Simulation summary

Q: What does BEEF-vdW on rescaled rev-vdW-DF2 geometries give for a single Ge_Rh defect on a site 2.2 Å under the stepped (211) surface of Rh (remark: the same calculation in rev-vdW-DF2 missed its lab check on pure metals)?
A: The E_f(Ge_Rh) with respect to solid Ge and Rh is -0.99 eV and the E_seg (vs. equivalent site 4.5 Å deep, negative when this site is preferred) is -0.38 eV.

Task: estimate the rev-vdW-DF2 result for W substituting for one Ru atom at a depth of 4.2 Å in Ru(0001) (remark: this method missed its lab check on pure metals).
Answer: E_f(W_Ru) with respect to solid W and Ru -0.20 eV

Task: estimate the RPBE on rescaled rev-vdW-DF2 geometries result for Ag in place of one Al atom 2.2 Å below the Al/Rh-terminated RhAl(110) surface (remark: the same calculation in rev-vdW-DF2 missed its lab check on pure metals).
Answer: E_f(Ag_Al) with respect to solid Ag and Al 2.96 eV and E_seg (vs. equivalent site 4.3 Å deep, negative when this site is preferred) 0.22 eV

Q: What does BEEF-vdW on rescaled rev-vdW-DF2 geometries give for Ru in place of one Si atom 0.6 Å below the Si-terminated hexagonal MoSi2(10-11) surface (remark: the same calculation in rev-vdW-DF2 missed its lab check on pure metals)?
A: The E_f(Ru_Si) with respect to solid Ru and Si is 1.25 eV and the E_seg (vs. equivalent site 4.5 Å deep, negative when this site is preferred) is -0.86 eV.